Computed values

| Compound | Space group | Case | Theory | Remark | Result |
|---|---|---|---|---|---|
| alpha-Al2O3 | R-3c | Au on Al's site, in its lowest form at each charge | DFT-r2SCAN | not checked against measurements | defect relaxation volume in charge state -2 at E_F = E_VBM 16.7 Å^3; relaxation volume in charge state -2 with the Fermi level at the conduction band minimum 0.8 Å^3; gradient of formation energy against tensile biaxial strain, (001) plane, charge -2, p-type limit (E_F at VBM) -657 meV/%; formation energy strain slope, uniaxial tension ∥ [100], q = -2, E_F − E_VBM = 0 -232 meV/% |
| low-density a-InGaZnO4 (ρ = 5.53 g/cm³) | - | In atom (neighbours O at 2.09, 2.15, 2.21 and 2.32 Å; nearest metal Ga at 3.00 Å; 2.01 Å from the defect) with the most spin in its sphere at an O vacancy (charge +1; the missing O was bonded to 2 In and 1 Ga; nearest metals In at 2.0 Å, In at 2.2 Å, Ga at 2.8 Å, Zn at 3.8 Å and Zn at 4.0 Å) | HSE06 on r²SCAN geometries | not checked against measurements; a learned potential made the glass; this method's Ga and In couplings were 30 to 70% too small in two measured radicals; the isotropic part lacks core polarization; this form is never the stable one in HSE06 | isotropic hyperfine interaction with the indium-115 nucleus 3814 MHz; principal ¹¹⁵In hyperfine coupling constant of least magnitude 3726 MHz; ¹¹⁵In A-tensor principal value (middle by absolute value) 3731 MHz; A_max(¹¹⁵In) (hyperfine principal value of largest magnitude) 3986 MHz |
| Al–CH3CH(CH2)CH3 bond cleavage in Al(CH3CH(CH2)CH3)2Cl* giving Al(CH3CH(CH2)CH3)Cl* + CH3CH(CH2)CH3* on the Al termination of Al3Ta(110) | - | - | r²SCAN+rVV10//rev-vdW-DF2 | the same calculation in rev-vdW-DF2 missed its lab check; the top lies below the separated reactants or products | transition-state energy referenced to the vapour-phase reactant -1.77 eV |
| gas-phase reaction Al(N(CH3)2)2F → AlH(N(CH3)2)F + CH3NCH2 | - | - | ωB97M-V//PBE0-D3(BJ) | not checked against measurements | reaction enthalpy at 298 K 164.3 kJ/mol |
| product complex of the gas-phase reaction SiCl3(CH2CH2CH3) + Si(OH)3(Si(OH)3) → Si(OH)3(SiCl2(CH2CH2CH3)) + SiCl(OH)3 | - | singlet; second reactant: a molecular model of an oxygen vacancy, which is an Si-Si bond; surface modeled: silica | ωB97X-D3(BJ) | - | ΔS(298 K, 1 bar) relative to separated reactants -195.0 J/(mol K); Hirshfeld charge of the first reactant fragment -0.11 e |
| gaseous SiMe2(NH2) | - | name: amidodimethylsilicon | binary-encounter-Bethe (BEB) theory on Hartree-Fock orbitals with an ωB97M-V threshold | not checked against measurements | electron-impact total ionization cross section (TICS) at 50 eV 11.5 Å²; electron-impact total ionization cross section (TICS) at 70 eV 12.0 Å²; electron-impact total ionization cross section (TICS) at 100 eV 11.5 Å²; electron-impact total ionization cross section (TICS) at 200 eV 8.92 Å²; electron-impact total ionization cross section (TICS) at 500 eV 5.14 Å²; electron-impact total ionization cross section (TICS) at 1000 eV 3.09 Å² |
| amorphous Ta2O5 with 4.7 OH per 100 Å² of surface | - | reaction O-H* + HfCl4 → O-HfCl3* + HCl at a full inhibitor layer of acetylacetone (enol) (bound by Hacac + OH* → C5H7O2* + H2O; 3.1 per nm²), less one molecule per cell,, simulation cell cross-section 1.27 nm² | optB88-vdW//r²SCAN+rVV10 | not checked against measurements; one patch of a glass that a learned potential made; the slab has a lower form | reaction energy from the separated reactants to the adsorbed products -1.86 eV; reaction energy from the separated reactants to the separated products -1.49 eV |
| [WO(C4H4O6)(OH)2(H2O)] dissolved in water | - | distorted octahedral, singlet, ligand bound by 1 alcohol O and 1 carboxyl O, protonated at alcohol O and carboxyl O; ligand, in any protonation state: L-tartrate | ωB97M-V/SMD//B3LYP-D4 with no outer waters | - | q_IAO(W) 2.13 e; intrinsic atomic orbital charge on the L-tartrate ligand -0.95 e; mean IAO charge of the hydroxo ligands -0.33 e; total IAO partial charge of the H₂O ligand 0.08 e; IAO charge on the oxo ligand -0.60 e; q_IAO(most positive H) 0.437 e |
| gaseous Sn(acac) | - | name: (acetylacetonato)tin | ωB97M-V//ωB97X-D3(BJ) | not checked against measurements; a ground state's spin is unsure | EA (adiabatic) 0.40 eV; VDE of the anion 0.78 eV |
| polar orthorhombic (Pca21) HfO2 with Mg on 6.25% of the cation sites and compensating vacancies on 3.12% of the O sites | - | biaxially strained (+2%) (001) film, one Hf30Mg2O62 special quasi-random supercell, monodomain state, direction 1 the long axis and direction 3 the polar axis, with P measured from fluorite | DFT (LDA) | not checked against measurements | d33,eff of a clamped film along the film normal -3.91 pm/V |
| F on O's site in amorphous In-Ga-Zn oxide (In:Ga:Zn = 2:1:1) | - | at an O site originally bonded to Ga at 1.84 Å, Zn at 1.86 Å, In at 2.14 Å | DFT-r2SCAN | a learned potential made the glass; not checked against measurements; one site in one model; includes a lasting rearrangement of the glass | O-vacancy filling reaction energy vs. ½F2 (q_empty = 0, q_filled = +1, E_F at CBM, favorable below zero) -5.06 eV; O-vacancy filling reaction energy vs. ½F2 (q_empty = +2, q_filled = +1, E_F at CBM, favorable below zero) -4.15 eV |
| clean, distorted cubic TaN(100) surface | - | C atom (bonded to 3 H and O) of intact adsorbed MeOH, at a coverage of 0.65/nm² | RPBE ΔSCF on r²SCAN+rVV10 geometries | not checked against measurements; the thin slab distorts; the surface is metastable, as it has a lower form; the slab is probably too thin, so it may be 0.4 eV off | core-level C 1s binding-energy shift (relative to C bonded to 3 H and O in gaseous MeOH, after adding the adsorbate-free surface's work function) -1.67 eV |